formula; system; method; remark; result
baddeleyite-type HfO₂; vacancy-Ca pair (V_O–Ca_Hf), charge 0, on the O site with 3 Hf at 2.04 to 2.14 Å, atom: O with 2 Hf at 1.97 to 2.06 Å and 1 Ca at 2.19 Å, 2.2 Å from the defect; r²SCAN; -; "O Bader charge q (ground state) -1.29 e; Δq_Bader(O) relative to the pristine bulk 0.00 e"
Si₀.₅Ge₀.₅(100)-(2×1):H with one H per dimer atom; "O atom (in CH3O; bonded to C, and to Si of the surface) of reacted HCHO (turned into CH3O (with H from the slab, on Si)), surface concentration Γ = 0.82 nm⁻²"; r2SCAN on r2SCAN+rVV10 geometries; "one random arrangement of the alloy; other products may be lower"; "ground-state QTAIM charge of O -1.39 e; Bader charge on core-ionised O, counting the hole's positive charge -0.80 e; increase in the adsorbate's Bader electron population with the core hole (an overestimate of the charge transfer) 0.23"
α-cristobalite SiO₂(101) with 4.9 Q³ silanols/nm²; "O atom (in C4H13N2O3Si; bonded to H and O; accepting an H bond from O, donating an H bond to O) of the adsorbed product of the step O-SiH(NMe2)2* + O3 → O-Si(NMe2)2(OOOH)* (earlier: SiH(NMe2)3 binds at O-H and loses NMe2 as HNMe2), surface concentration Γ = 0.61 nm⁻²"; r2SCAN on r2SCAN+rVV10 geometries; the product may have lower forms; ground-state QTAIM charge of O -0.66 e
zircon-type HfSiO₄; H-P pair (Hᵢ–P_Si), charge -2, atom: O with 1 P at 1.60 Å and 2 Hf at 2.16 to 2.34 Å, 1.6 Å from the defect; r²SCAN; -; "O Bader charge q (ground state) -1.45 e; Δq_Bader(O) relative to the pristine bulk 0.03 e"